DFT results

DFT-PBE gives a (1 0 0)-oriented Co₃NiO₆Pd₂ surface [No. 12] (slab thickness = 7.1 Å) (remark: doubtful) a near-Fermi-level density of states (DOS, window half-width ≈ 0.2 eV) of 0.468 states/eV per atom.

DFT-PBEsol predicts that the (110) surface of NiAg3 [P4/mmm] (6.0 Å film) (remark: doubtful) has a near-Fermi-level density of states (DOS, window half-width ≈ 0.2 eV) of 0.738 states/eV per atom.

DFT (LDA) predicts that a free-standing 2D crystal of HfSTe [No. 156] (5L) has a near-Fermi-level density of states (DOS, window half-width ≈ 0.2 eV) of 0.239 states/eV per atom.

DFT-PBEsol gives a (1 1 1)-oriented L12 Au₃Cu surface (slab thickness = 6.9 Å) (remark: doubtful) a near-Fermi-level density of states (DOS, window half-width ≈ 0.2 eV) of 0.412 states/eV per atom.